DFT results

As• defect bonded to one each of Al, Ga and In near the Al2O3/In0.5Ga0.5As(001) (As-terminated) interface, 1.1 Å into the In0.5Ga0.5As from interface 1, the upper As-terminated (001) face of In0.5Ga0.5As against Al2O3, total charge -1, reaction: As-H + H in a bond of the channel → bare As + H2; HSE06 + transition-state theory with a kT/h prefactor (remark: one path at one site in one model; the bonds that change differ from those named; the H2 is bound to the site; not checked against measurements); log10 k_f (k_f in s⁻¹, ZPE-corrected) at 125 °C: -2.2; log10 k_f (k_f in s⁻¹, ZPE-corrected) at 400 °C: 4.2
amorphous InGaZnO4 generated with a cooling rate of 3 K/ps, O atom (bonded to 2 In and 1 Ga; 3.69 Å from the defect) at interstitial H (charge +1; as a hydroxyl; nearest metals Zn at 2.4 Å, Zn at 2.4 Å, In at 2.6 Å, Zn at 2.7 Å and In at 2.9 Å); HSE06 on r2SCAN geometries (remark: such values missed their lab check; a learned potential made the glass); ¹⁷O QCC (C_Q): 4.06 MHz
amorphous SiO2 with a free OH density of 1.4 nm⁻², etch step (*O)3SiF + H2O(g) → (*O)2SiF(OH) + *OH (H2O breaking the Si-O back bond), Si center, neighbors before reaction F (1.58 Å), O (1.62 Å), O (1.64 Å) and O (1.66 Å), scission of the 1.66 Å bond, 1.45 nm² cell; HSE06-D3(BJ)//r2SCAN+rVV10 with a ωB97M-V cluster correction (remark: not checked against measurements; one patch of a glass that a learned potential made; one site of one small amorphous model; the surface is metastable, as it has a lower form); adsorption energy of the pre-reaction complex (negative if exothermic): -0.69 eV; E_rxn (product minus isolated reactants): -1.67 eV
amorphous Ga-Zn oxide (Ga:Zn = 2:1), O atom (bonded to 2 Ga and 1 Zn; 2.92 Å from the defect) at an O vacancy holding two H (charge 0; as two H on metals; the missing O was bonded to 3 Ga; nearest metals Ga at 1.9 Å, Ga at 2.0 Å, Ga at 2.4 Å, Ga at 3.3 Å and Ga at 3.4 Å); r2SCAN (remark: not checked against measurements; a learned potential made the glass; with the core hole its sign may differ); initial-state chemical shift of the O 1s binding energy from its mean in the defect-free film: 0.19 eV; initial-state chemical shift of the O 1s XPS binding energy from the same atom's defect-free value: -0.13 eV
one more CO adsorbate on a Mo(110) slab preloaded with 10.7 CO per nm², slab area 1.12 × 10⁻¹⁴ cm² per cell; RPBE//rev-vdW-DF2 (remark: the same calculation in rev-vdW-DF2 missed its lab check on clean surfaces); adsorbate binding energy (negative = attractive): 0.01 eV; change in adsorption energy relative to the clean surface (positive = weaker binding): 1.46 eV
amorphous Al2O3 with 7.2 OH per nm², reaction O-[C3H9Si]* + MoO2Cl2 → O-MoO2Cl* + [C3H9Si]Cl at a full inhibitor layer of (diethylamino)trimethylsilane (bound by SiMe3(NEt2) + H* → SiC3H9* + C4H11N; 2.7 per nm²), less one molecule per cell,, 1.11 nm² cell; r2SCAN+rVV10 (remark: one patch of a glass that a learned potential made; the slab has a lower form); transition-state Si–Cl distance (reacting atoms): 2.38 Å; transition-state Mo–O distance (reacting atoms): 1.94 Å; transition-state Si–O distance (reacting atoms): 2.08 Å; transition-state Mo–Cl distance (reacting atoms): 2.56 Å
tetragonal SrTiO3 (I4/mcm, tetragonal), Cu_Ti center, charge -1, spin 1, about C1 symmetry, nucleus: Cu with 6 O at 1.97 to 2.00 Å, part of the defect and with the most spin; PBEsol on HSE06 geometries (remark: transition-metal guests' couplings missed their lab check; some of the distortion may be the host's own; the orbital term is left out, and may be large); ⁶³Cu anisotropic hyperfine constant b (A∥ = a + 2b): -1.26 MHz
amorphous ZrSiO4, reaction Si-O + H2O → Si-OH + H-O of one molecule with one Si-O bond, at one 1.64 Å bond picked as typical, with the attacked Si bonded to 4 O, and the leaving O to 1 Si and 2 Zr at angles of 113° and 132° to the bond; r2SCAN+rVV10 (remark: not checked against measurements; a learned potential made the glass; other bonds change too; the search is unsure in glasses with a metal); relative energy ΔE of the reactant complex (free gas + empty glass = 0): -1.01 eV
InAl7N8 (Cm, monoclinic), Ag_Al center, chemically ordered alloy, host site 2a with 4-fold N coordination, d_avg = 1.91 Å, μ_Ag = -0.19 eV and μ_Al = -3.06 eV vs. the elements; r2SCAN with HSE06 band edges + a polaron self-interaction correction (remark: not converged with the cell's size; not checked against measurements); formation energy in the -1 charge state with the Fermi level at the valence band maximum: 6.44 eV
Ca-Zr co-doped wurtzite GaN with 16.7% Ca and 16.7% Zr on the cation sites, fully relaxed, single Ga32Ca8Zr8N48 SQS, single domain; r2SCAN+rVV10 (remark: this method missed its lab check); piezo coefficient d33: 12.8 pm/V; piezo coefficient d31: -5.6 pm/V; piezo coefficient d15: -4.9 pm/V; film piezoelectric modulus d33,f under substrate clamping, along c: 6.94 pm/V
isolated neutral Ar–Tl diatomic system, energies in the center-of-mass system, collision at zero impact parameter, lowest state found; scalar-relativistic Hartree-Fock (remark: not checked against measurements; lacks spin-orbit coupling, which matters here); classical turning point at 1 eV: 2.563 Å; classical turning point at 3 eV: 2.195 Å; classical turning point at 10 eV: 1.812 Å; classical turning point at 30 eV: 1.484 Å; classical turning point at 100 eV: 1.146 Å
monoclinic (P21/c) ZrO2 with Al on 6.25% of the cation sites and W on 3.12% of the cation sites, stress-free, one quasi-random Zr29Al2WO64 cell; r2SCAN+rVV10 (remark: not checked against measurements); Hill bulk modulus, B_H: 193 GPa; G_VRH: 83 GPa
gaseous W(CO)2(NO), name: dicarbonyl(nitrosyl)tungsten; B2GP-PLYP-D3(BJ)//ωB97X-D3(BJ) (remark: not checked against measurements; spin-contaminated; a ground state's spin is unsure); adiabatic electron affinity: 1.62 eV
O vacancy near the interface of monoclinic-phase HfO2(001) on an amorphous SiO2 layer, 2.6 Å from interface 2 on the m-HfO2 side, 4-fold Hf-coordinated site; TASK (remark: one site in one model; the same calculation in HSE06 missed its lab check); effective correlation energy U_eff at charge state +1: 0.12 eV
Pca2₁ ZrO2 with 18.8% Fe on cation sites, compensated by vacancies on 4.69% of O sites, fully relaxed, single Zr26Fe6O61 SQS; r2SCAN+rVV10; mean Bader net atomic charge on iron: 1.85 e; mean Bader net atomic charge on zirconium: 2.68 e; mean Bader net atomic charge on oxygen: -1.32 e
dissociation of gaseous CaF2⁺ into CaF and F⁺; ωB97M-V//ωB97X-D3(BJ) (remark: not checked against measurements); D(0 K): 12.58 eV
reaction Ir(CH3C(O)CHC(CH2)O)(acac)2* → Ir(acac)2* + CH3C(O)CHC(CH2)O* on Si-terminated IrSi(011) (axes b < a < c), acac: acetylacetonate; r2SCAN+rVV10//rev-vdW-DF2 (remark: the same calculation in rev-vdW-DF2 missed its lab check; the barrier may be too low, as DFT didn't follow the whole path; DFT didn't follow the whole path); activation energy from the adsorbed reactant: 1.29 eV
diamond-cubic Ge, interstitial carbon (C_i) diffusion, path: the lowest for long-range travel, charge 0; r2SCAN (remark: this method missed its lab check); lowest principal value of the migration dipole tensor, P_saddle − ⟨P_ground⟩ with the ground state averaged over its orientations (positive when it dilates the lattice): -3.6 eV; ΔP_2 (ΔP_1 ≤ ΔP_2 ≤ ΔP_3), principal values of the saddle-point elastic dipole minus the orientation-averaged ground-state dipole, positive = expansive: -1.5 eV; largest principal value of the saddle-point elastic dipole tensor relative to the orientationally averaged ground-state dipole tensor (positive for lattice expansion): 9.4 eV
HF2⁻-mediated Si–N bond scission in the SiCN model cluster Si(OH)3-N(CH3)2 in water, 3 additional explicit water molecules, 1 M etchant, associative mechanism; ωB97M-V/SMD//B3LYP-D4 (remark: this method missed its lab check; ωB97M-V's Si-N barriers are far below those from measured etch rates); Gibbs free energy barrier at 25 °C (largest rise from the reactants or any preceding minimum): 23.2 kJ mol⁻¹; decadic logarithm of the Eyring–Polanyi rate per bond in s⁻¹ at 25 °C with etchant at 1 mol dm⁻³: 8.7
C (Fd-3m), V on C's site, charge +1, V relaxed off the site, no free-carrier scattering; r2SCAN + T-matrix and Boltzmann transport (remark: this method missed its lab check on dopants that give free carriers; rough, as it's largely extrapolated to long waves); lattice thermal conductivity at room temperature for a defect concentration of 1 × 10²¹ cm⁻³: 193 W/mK
tetragonal (P42/nmc) phase of ZrO2 doped with Er on 6.25% of cation sites, with 1.56% of the O sites vacant for charge compensation, +2% biaxial strain relative to the polar phase's (001) plane, lowest-energy orientation for this phase, one Zr30Er2O63 SQS cell; r2SCAN+rVV10 (remark: this method missed its lab check; the tetragonal cell is distorted, and is tetragonal only on average); tr(ε^S)/3 (static, relative): 39.3; ε_⊥ at constant strain (4-fold axis in-plane): 35.0; ε_min^S (static, smallest principal value): 18.5; intermediate principal component of the static permittivity tensor (clamped): 32.2; maximum principal value of the clamped static dielectric tensor (constant strain): 67.3
a-InGaO (In:Ga = 2:1), O atom (bonded to 2 In and 1 Ga at 1.81 to 2.20 Å), pristine, quenched model 2; r2SCAN (remark: such values missed their lab check; a learned potential made the glass); ¹⁷O QCC (C_Q): -3.86 MHz; η_Q: 0.82
rutile TiO2 codoped with 4 Sc_Ti and 4 Ta_Ti per 8 f.u., most stable configuration found, fully relaxed, P-421m symmetry, ideal rutile axes, a ≤ b; PBEsol (remark: not checked against measurements); lattice parameter along the a axis: 4.746 Å; unit-cell edge length b: 4.746 Å; unit-cell edge length c: 3.135 Å; V_f.u.: 35.30 Å3
ε1-Cu3Ge, averaged over crystal orientations, single-crystalline, specularity p = 0, a axis shorter than b; PBEsol + a Boltzmann size-effect model (remark: not checked against measurements; its bulk resistivity comes from a calculation that missed its lab check); electrical resistivity at T = 295 K for a square cross-section interconnect line with 5 nm width: 26.5 μΩ cm; electrical resistivity at T = 295 K for a square cross-section interconnect line with 10 nm width: 16.9 μΩ cm; electrical resistivity at T = 295 K for a square cross-section interconnect line with 20 nm width: 12.1 μΩ cm; electrical resistivity at T = 295 K for a square cross-section interconnect line with 50 nm width: 9.23 μΩ cm
In-Ga-Zn oxide (amorphous, 5:1:3 metal atomic ratio), O atom (bonded to 3 In and 1 Zn; 3.40 Å from the defect) at interstitial H (charge -1; as H on metal; nearest metals In at 1.9 Å, In at 1.9 Å, In at 2.5 Å, In at 2.8 Å and Zn at 3.3 Å); LAK on r2SCAN geometries (remark: such values missed their lab check; a learned potential made the glass; usually not the lowest form at this charge); ¹⁷O QCC (C_Q): -3.31 MHz
Si(100) (2×1) reconstructed surface with every dimer atom capped by one H, reaction AcOH → C2H4O2* (in which the surface's Si-Si bond parts; AcOH = acetic acid), 1.18 nm² of surface per supercell; optB88-vdW//r2SCAN+rVV10 (remark: r2SCAN+rVV10 missed its lab check on barriers); activation energy from the adsorbed state: 1.54 eV; E_TS relative to the separated reactants: 1.12 eV
monoclinic (P21/c) Hf0.5Zr0.5O2 with Sr on 9.38% of the cation sites and compensating vacancies on 4.69% of the O sites, stress-free, one quasi-random Zr15Hf14Sr3O61 cell; PBEsol; tr(ε^S)/3 (static, relative): 20.0; ε_min^S (static, smallest principal value): 17.2; intermediate principal component of the static permittivity tensor (clamped): 20.4; maximum principal value of the clamped static dielectric tensor (constant strain): 22.3
clean (0001) surface of cobalt, O atom (bonded to 3 Co of the surface) of the adsorbed product of the step MoO2Cl2 → MoOCl2* + O*, at a coverage of 1.19/nm²; PBEsol ΔSCF on r2SCAN+rVV10 geometries (remark: not checked against measurements; the product may have lower forms); ΔBE(O 1s) vs. O bonded to Mo in MoO2Cl2(g) (adsorbate-free surface work function Φ added): -3.64 eV
SrCd2Ge2 (I4/mmm, tetragonal), structure optimized with r2SCAN; PBEsol + Boltzmann transport with a constant mean free path (remark: the same calculation in r2SCAN missed its lab check; the mean Hall coefficient's sign depends on the scattering that is assumed); ordinary R_H (B ∥ a, B → 0, 295 K): -0.074 ×10⁻¹⁰ m³/C; low-field ordinary Hall coefficient R_H at 295 K for B ∥ c: -0.918 ×10⁻¹⁰ m³/C; orientationally averaged weak-field ordinary Hall coefficient at 295 K: -0.355 ×10⁻¹⁰ m³/C
pristine (100) surface of TiN, reaction Mo(PhEt)2 → Mo(PhEt)* + PhEt* (Mo(PhEt)2 = bis(ethylbenzene)molybdenum) at a full inhibitor layer of trimethoxy(propyl)silane (bound by Si(nPr)(OMe)3 → SiC5H13O2* + CH3O*; 1.7 per nm²), less one molecule per cell,, lateral cell area 1.78 nm², under 10 Pa of gas; transition-state theory on rev-vdW-DF2//r2SCAN+rVV10 (remark: not checked against measurements; a by-product's leaving isn't counted; a spectator ligand has slipped on or left its metal; an unconfirmed saddle; its electronic state is in doubt; with estimated vibrations); common logarithm of the net per-site reaction rate in s⁻¹ at 150 °C, competition from other reactions ignored: -17.2; common logarithm of the net per-site reaction rate in s⁻¹ at 250 °C, competition from other reactions ignored: -14.3; common logarithm of the net per-site reaction rate in s⁻¹ at 350 °C, competition from other reactions ignored: -12.3
SiO2 on Si(110), Si dangling bond (backed by three Si, a centre of the Pb family) near the interface, 0.9 Å into the Si from interface 1, total charge 0, reaction: Si• + HCl → Si-Cl + H; HSE06 (remark: one path at one site in one model; the released atom ends up bonded, not free; not checked against measurements); E_TS − E_IS: 0.27 eV; reverse barrier: 1.23 eV; energy of reaction (final minus initial state): -0.97 eV
In-Ga-Zn oxide (amorphous, 1:3:6 metal atomic ratio), Zn atom (neighbours O at 1.94, 1.94 and 1.97 Å; nearest metal Ga at 2.62 Å; 5.56 Å from the defect) at an O vacancy holding one H (charge 0; as H on metal; the missing O was bonded to 2 Ga and 2 Zn; nearest metals Zn at 1.8 Å, Zn at 2.2 Å, Ga at 2.7 Å, Ga at 3.1 Å and Ga at 3.4 Å); LAK on r2SCAN geometries (remark: a learned potential made the glass; this form is never the stable one in HSE06); s-orbital spin population in the atom's PAW sphere: 0.027 electrons; n_p↑ − n_p↓ within the atomic PAW sphere: 0.031 electrons; d component of the site-projected spin magnetisation (PAW sphere): 0.024 electrons